rev-vdW-DF2 gives I* on Si-terminated IrSi(011) (b < a < c) pre-covered with 8.9 Cl nm⁻² (1.57 nm² cell) a minimum adsorbate–surface I–Ir distance of 2.70 Å.